Computed values

## InGaS2 (C2/c)
r2SCAN+rVV10 results
electron effective mass mn* (density of states): 0.36 mₑ
Nc at 300 K: 5.3e+18 per cm³
energy difference between the first and second conduction bands: 2.17 eV
hole eff. mass: 0.56 mₑ
effective hole mass for density of states calculations: 0.95 mₑ
effective density of states in the valence band at 300 K: 2.3e+19 per cm³

## Mg5PdZn2 (No. 140)
DFT (r2SCAN) results
incompressibility: 58 GPa

## HfTiPd (No. 107)
DFT (r2SCAN) results
density of states at the Fermi energy: 0.58 per eV per atom

## Zr3NiPtAuAl3 (No. 174)
DFT (r2SCAN) results
theoretical bandgap: 0.00 eV

## BaCd2AsP (No. 156)
r2SCAN+rVV10 results
theoretical bandgap: 0.91 eV

## Ba4Bi5As2 (No. 10)
r2SCAN+rVV10 results
density of states at the Fermi energy: 0.38 per eV per atom

## Tutton salt Cs2Mg(SeO4)2·6H2O
hybrid DFT (HSE06) results
theoretical smallest direct band-gap energy Eg,dir: 6.20 eV
theoretical Eg (with SOC): 6.19 eV

## HfGa7 (No. 225)
DFT (r2SCAN) results
5d orbital population per Hf atom (occupied states): 3.2
hafnium 5d band centre (filled states only, Fermi level at zero): -2.83 eV
4s orbital population per Ga atom (occupied states): 1.1
gallium 4s band centre (filled states only, Fermi level at zero): -5.78 eV
4p orbital population per Ga atom (occupied states): 1.9
gallium 4p band centre (filled states only, Fermi level at zero): -4.46 eV

## RhPt3Bi4 (No. 10)
DFT (r2SCAN) results
ρλ product along the least favorable axis: 14.0 ×10⁻¹⁶ Ω m²

## CoGe3 (No. 64)
DFT (r2SCAN) results
Co 3d PDOS at EF (states/eV/Co atom): 0.72
Ge 4s PDOS at EF (states/eV/Ge atom): 0.076
Ge 4p PDOS at EF (states/eV/Ge atom): 0.19

## CaYO2Cl (C2/m)
DFT (r2SCAN) results
formation enthalpy: -3.38 eV/atom

## Ni2TeSe (No. 8)
DFT (r2SCAN) results
theoretical bandgap: 0.00 eV

## Hf5MoN6 (No. 12)
DFT (r2SCAN) results
formation enthalpy: -1.64 eV/atom

## argyrodite Cu7PS6 (No. 198)
DFT (r2SCAN) results
energy above the convex hull: 46 meV/atom
cohesion energy: 3.72 eV/atom
calculated density: 4.99 g/cm3

## WTe3O12 (No. 3)
r2SCAN shifted to the HSE06 gap results
energy at which direct absorption first reaches 1 per micrometre: 4.01 eV
theoretical absorption onset relative to the band gap: 0.50 eV
energy at which direct absorption first reaches 10 per micrometre: 4.67 eV
direct-transition absorption coefficient α(589 nm): 0.00 per μm
ideal PCE at 0.5 μm absorber thickness (direct transitions only): 0.2 %

## NbRh2Al3 (P4/mmm)
DFT (r2SCAN) results
real dielectric function ε1(633 nm): -2.2
imaginary part of the dielectric constant at a wavelength of 633 nm: 19